Computed values

Q: What does DD-PBE0 give for oxygen vacancy in amorphous In2O3 (EF = E_CBM, μ = ½E(O2)) (remark: a learned potential made the glass; not checked against measurements)?
A: The standard deviation over samples of the formation energy at the most stable site, charge +2 is 0.20 eV.